Calculated properties

Formula	System	Method	Remark	Energy of the molecular precursor state relative to the gas-phase molecule plus the empty glass [eV]
amorphous hydrogenated silicon carbonitride (a-SiCN:H) containing 39 at.% hydrogen (Si36N22C28H54 model)	reaction Si-H + HBr → Si-Br + H2 of one molecule with one Si-H bond, for cleavage of one typical Si–H bond of length 1.5 Å, Si center bound to 1 H, 1 N and 2 C, departing H bound to 1 Si	PBE0-D3(BJ) on r2SCAN+rVV10 geometries	not checked against measurements; the glass is a bond-switching model	-0.54